First-principles data

compound, symmetry, system, functional, remark, result
monoclinic HfO2, P21/c, "Sc on Hf's site next to a vacancy of O, on the O site with 4 Hf neighbours at a mean 2.20 Å, net spin 1 μB at charge 0 and 0 μB at charge -1, in a metastable form at charge 0", DD-r2SCAN, such values missed their lab check, "relaxation energy in charge state 0, from the equilibrium geometry of charge state -1 1.01 eV; Huang–Rhys factor on the q = 0 potential energy surface, starting from the q = -1 structure 30; effective phonon frequency ħΩ for charge state 0 in the 0/-1 configuration coordinate diagram 28 meV; relaxation energy in charge state -1, from the equilibrium geometry of charge state 0 1.00 eV; Huang–Rhys factor on the q = -1 potential energy surface, starting from the q = 0 structure 29; effective phonon frequency ħΩ for charge state -1 in the 0/-1 configuration coordinate diagram 28 meV"
amorphous In-Ga-Zn oxide (In:Ga:Zn = 1:3:6), -, "O atom (bonded to 1 In, 1 Ga and 2 Zn; 2.90 Å from the defect) at two interstitial H from a split H2 (charge 0; as one H on metal and a hydroxyl; the metals nearest to either H are Zn at 1.7 Å, Zn at 1.8 Å, Ga at 2.3 Å, Zn at 2.5 Å and In at 2.7 Å)", LAK on r2SCAN geometries, such values missed their lab check; a learned potential made the glass, oxygen-17 quadrupolar coupling C_Q -2.48 MHz
non-crystalline In–Ga–Zn oxide with [In]:[Ga]:[Zn] = 2:1:1, -, "In atom (neighbours O at 2.11, 2.11, 2.11, 2.16 and 2.17 Å; nearest metal In at 3.06 Å; 4.85 Å from the defect) at an O vacancy with one H 2.0 Å away (charge 0; as H on metal; the missing O was bonded to 2 In and 2 Zn; the metals nearest to the vacant site are In at 2.1 Å, In at 2.2 Å, Zn at 2.2 Å, Zn at 2.4 Å and Zn at 3.4 Å)", HSE06 on r2SCAN geometries, a learned potential made the glass; it may ionize in a larger cell; this form is never the stable one in HSE06, atomic s spin population ρs in the PAW sphere 0.004 electrons; atomic p spin population (PAW sphere) 0.001 electrons; d-projected spin population within the atomic PAW sphere 0.000 electrons
amorphous InGaZnO4, -, "O atom (bonded to 1 In and 2 Zn; 3.70 Å from the defect) at an O vacancy holding one H (charge -1; as H on metal; the missing O was bonded to 2 In, 1 Ga and 1 Zn; nearest metals In at 1.8 Å, Zn at 1.9 Å, Ga at 2.3 Å, In at 2.6 Å and Zn at 3.0 Å)", r²SCAN, "such values missed their lab check; a learned potential made the glass; it may ionize in a larger cell; metals trap two of the electrons, and in HSE06 such forms are almost never as stable as charge +1", oxygen-17 quadrupolar coupling C_Q 2.65 MHz; EFG asymmetry parameter η 0.59
"a-SiOₓ (x = 1.5, Si44O66 model)", -, "reaction Si-O + NH3 → Si-NH2 + H-O of one molecule with one Si-O bond, one bond selected for low E_product, r = 1.63 Å, θ(Si–O–Si) = 153°, nearest neighbors of attacked Si: 4 O, of leaving O: 2 Si", PBE0-D3(BJ) on r2SCAN+rVV10 geometries, the same calculation in r2SCAN+rVV10 missed its lab check on reaction energies; the glass is a bond-switching model, "energy of reaction from the separated gas molecule and glass, negative when energetically favored 0.02 eV"
MgZn7Se8, No. 216, "Ge dopant on a Mg site, ordered phase of the alloy", G0W0@r2SCAN + r2SCAN relaxation energies, the host's gap may be too narrow; not converged with the cell's size; not checked against measurements, double donor level (+/2+) above Ev 1.47 eV; donor level (0/+) above Ev 1.69 eV
reaction Ru(cymene)(chd)* → Ru(chd)* + cymene* on Ru(0001) precovered with 5.7 NH per nm², -, "1.59 nm² cell, chd: 1,3-cyclohexadiene, cymene: p-cymene", rev-vdW-DF2, "this method missed its lab check on clean surfaces' barriers; the path may rise further; any barrier to entering the layer is left out; only an estimate, as no saddle converged", ETS relative to the gas-phase reactant -0.04 eV
α-cristobalite SiO2(101) with 4.9 single silanols per nm², -, "etch step (*O)SnF3 + HF(g) + H2O(g) → *OH + H2O(g) + SnF4(g) (HF breaking the last Sn-O back bond, with H2O as the proton's relay; once the site has reacted with 2 HF; Sn in place of the reacting Si atom; the site also has a dative bond to *OH), 1.63 nm² cell", RPBE//r2SCAN+rVV10, r2SCAN+rVV10 missed its lab check on barriers; a barrierless path may exist; a higher saddle may lie on the way; other bonds change too; the saddle covers only a later part of the step; the saddle covers only part of the step, reverse barrier from the adsorbed products 1.00 eV
non-crystalline In–Ga–Zn oxide with [In]:[Ga]:[Zn] = 2:3:1, -, "Ga atom (bonded to 4 O; 2.58 Å from the defect) at an O vacancy (charge +2; the missing O was bonded to 1 In and 2 Ga; nearest metals In at 1.9 Å, Ga at 2.5 Å, Ga at 2.6 Å, Ga at 3.0 Å and Ga at 3.3 Å)", HSE06 on r2SCAN geometries, such values missed their lab check; a learned potential made the glass, NQCC C_Q for Ga-71 14.3 MHz
ZB GaAs, -, "Os dopant on a Ga site, total magnetization (μB): 0 for q = +1, 1 for q = 0", r²SCAN, such energies were too low in their lab check, "vertical emission energy for recombination of a conduction band electron with the defect in charge state +1 0.22 eV; E_abs for electron photoemission to the conduction band from q = 0 (vertical) 0.49 eV; vertical transition energy for radiative hole capture, initial charge state 0 0.47 eV; vertical valence-band-to-defect transition energy, initial charge +1 0.74 eV"
amorphous Ga-Zn oxide (Ga:Zn = 5:1), -, "Ga atom (bonded to 4 O; 3.86 Å from the defect) at an O vacancy with one H 4.0 Å away (charge +1; as H on metal; the missing O was bonded to 3 Ga; the metals nearest to the vacant site are Ga at 1.7 Å, Ga at 2.1 Å, Ga at 2.4 Å, Ga at 3.0 Å and Ga at 3.4 Å)", LAK on r2SCAN geometries, "such values missed their lab check; a learned potential made the glass; includes a lasting rearrangement of the glass; the sign means little, as η is near 1", NQCC C_Q for Ga-71 -18.7 MHz
dissociation of adsorbed Rh(hfac) into an adsorbed Rh adatom and adsorbed hfac on Rh(100), -, hfac: hexafluoroacetylacetonate, harmonic transition-state theory on r2SCAN+rVV10//rev-vdW-DF2, the same calculation in rev-vdW-DF2 missed its lab check on barriers; a bond is so stretched that an adsorbate may be little more than its pieces, log₁₀ of the forward rate constant kf (s⁻¹) at 200 °C 9.0; log₁₀ of the forward rate constant kf (s⁻¹) at 300 °C 9.6; log₁₀ of the forward rate constant kf (s⁻¹) at 400 °C 10.0
reaction BF* + H* → HF* + B* on Pt(111), -, -, optB88-vdW//rev-vdW-DF2, "the same calculation in rev-vdW-DF2 missed its lab check; the saddle is only one stage's, and another may be higher; DFT didn't follow the whole path", activation barrier from reactants adsorbed at infinite separation 2.34 eV
interstitial H in amorphous In-Ga-Sn oxide (In:Ga:Sn = 4:1:1), -, "mean over 3 sites with 1 In + 1 Sn around the hydroxyl's O, Fermi level at the conduction band minimum, against ½H2", HSE06, a learned potential made the glass; not checked against measurements, formation energy in charge state +1 -1.45 eV
reaction Ni(tmeda)Cl2* → Ni(tmeda)Cl* + Cl* on Ni/Si-terminated NiSi(111) precovered with 2.6 N(CH3)2 per nm², -, "1.54 nm² cell, tmeda: tetramethylethylenediamine", optB88-vdW//rev-vdW-DF2, "the same calculation in rev-vdW-DF2 missed its lab check on clean surfaces' barriers; the barrier may be too high, as the path starts above the reactants' lowest state; it binds differently on the clean surface", "coverage-induced shift of the transition-state energy from its clean-surface value, both relative to the gas phase 1.71 eV"
single CuInP2S6-type layer of CuInP2Se6, -, "+2% in-plane biaxial strain, coherent polarization reversal, lattice parameters held fixed", PBEsol, not checked against measurements, ΔEsw 104.52 meV per 10-atom cell
the reaction Si3H8* → SiH3SiHSiH3* + H* on Si-terminated Mo5Si3(110), -, -, optB88-vdW//rev-vdW-DF2, the same calculation in rev-vdW-DF2 missed its lab check; it probably has a faster way to split; a reactant or product has no intact minimum, ETS relative to the gas-phase reactant -0.77 eV
PdCl2 bulk phase, Pnnm, etch reaction PdCl2(s) + Hhfac(g) → PdCl(hfac)(g) + HCl(g), RPBE//r2SCAN+rVV10, only r2SCAN+rVV10 has a lab check's verdict, energy change of the overall reaction per etched atom 1.25 eV
O-decorated •Si≡Si_3 center in the near-interface region of a HfSiO4/Si(001) stack, -, "0.6 Å deep in Si, interface 2, bottom Si(001)/HfSiO4 interface", HSE06, one site in one model; one charge is only metastable; a lower structure may be missing; the passivant also bonds to other atoms; the defect moves or rebonds away from this site; includes a wider rearrangement of the stack; this method missed its lab check, energy of the 0/-1 charge transition level above the valence-band maximum of silicon -0.37 eV
amorphous Ga2O3, -, "O atom (bonded to 3 Ga; 2.99 Å from the defect) at an O vacancy holding one H (charge -1; as H on metal; the missing O was bonded to 3 Ga; nearest metals Ga at 1.5 Å, Ga at 1.7 Å, Ga at 2.0 Å, Ga at 3.1 Å and Ga at 3.3 Å)", HSE06 on r2SCAN geometries, such values missed their lab check; a learned potential made the glass; metals trap two of the electrons, oxygen-17 quadrupolar coupling C_Q 5.36 MHz
cubic BAs, -, Sr dopant on a B site, DD-RSH-CAM, -, "Sr–As nearest-neighbour bond length for charge +1 2.52 Å; Sr displacement from the ideal lattice site, charge state +1 0.98 Å; Sr–As nearest-neighbour bond length for charge 0 2.56 Å; Sr displacement from the ideal lattice site, charge state 0 0.96 Å; Sr–As nearest-neighbour bond length for charge -1 2.61 Å; Sr displacement from the ideal lattice site, charge state -1 0.97 Å"
amorphous In-Zn oxide (In:Zn = 1:2), -, "mean spectrum of 8 random O atoms, defect-free, quenched sample 4, 1 eV broadening, energy scale calibrated to ZnO's measured peak", LAK with a full core hole on r2SCAN geometries, such values missed their lab check; a learned potential made the glass, O K-edge onset energy (σ = 0.25 Mb) 531.62 eV; intensity-weighted mean energy of the O K-edge absorption (528–548 eV) 538.28 eV; O K-edge absorption peak energy (single peak) 533.5 eV
Bi segregated to the coincidence interface between Mo(001) and TiN(001), -, "ground-state solute site, one solute per 0.79 nm² of interface, lattice-matched at 8:9 surface cells with a 45° twist, TiN strained by -0.7% and -0.7%", r²SCAN, "an idealized interface, with no sites tried inside the TiN", closest Bi-Ti separation at the solute atom 2.77 Å; closest Bi-Mo separation at the solute atom 2.85 Å; closest Bi-N separation at the solute atom 3.33 Å; Bader partial charge of the Bi impurity atom -0.45 e; bismuth solute atomic volume from Voronoi analysis 19.8 Å3
SiH2Cl2 on the fluorinated (001) surface of monoclinic ZrO2 carrying 7.5 bridging F atoms per nm², -, "adsorbed without dissociation, 0.93/nm²", r2SCAN+rVV10, "not checked against measurements; at best metastable, as a reacted form is lower in r2SCAN+rVV10", adsorption energy (negative if bound) -0.67 eV